Calculated properties

According to RPBE//rev-vdW-DF2, cleavage of CH3CH2CH* into CH3CH2C* + H* on a D0₂₃ ZrAl3(110) slab terminated by Al (remark: not checked against measurements) has a reaction energy at infinite separation of the adsorbed species of 0.72 eV.
According to r²SCAN, an O atom (bonded to 4 In; to 4 In and 1 Ga without the defect; 2.66 Å from the defect) at an O vacancy (charge +2; the missing O was bonded to 4 In; nearest metals In at 1.8 Å, In at 2.3 Å, In at 2.5 Å, In at 2.8 Å and Ga at 3.5 Å) in amorphous indium gallium oxide with an atomic In:Ga ratio of 2:1 (remark: such values missed their lab check; a learned potential made the glass; includes a lasting rearrangement of the glass; the sign means little, as η is near 1) has a ¹⁷O quadrupole coupling constant (C_Q) of 2.98 MHz and a η (EFG) of 0.91.
At the HSE06-D3(BJ)//r2SCAN+rVV10 with a ωB97M-V cluster correction level, the etch step (*N)SiF3 + H(g) → *N• + SiHF3(g) (H• breaking the last Si-N back bond, from the Si side; once the site has reacted with 2 HF) on β-Si3N4(0001) with 6.0 NH2 and 6.0 NH per nm² (1.50 nm² cell) (remark: r2SCAN+rVV10 missed its lab check on barriers; a lower path may exist; any barrier to the etchant's arrival is left out; semilocal DFT tends to lower or remove radicals' barriers; the saddle covers only a later part of the step; the saddle covers only part of the step) shows a backward barrier from the surface-bound products of 0.34 eV.
At the r2SCAN-D4//ωB97X-D3(BJ) level, gaseous Sc(NMe2)3 (name: tris(dimethylamido)scandium) (remark: not checked against measurements) shows an ionization energy without geometry relaxation of 6.68 eV, an IP_ad of 6.74 eV, an adiabatic EA of 0.42 eV and a vertical detachment energy (VDE) of the anion of 0.56 eV.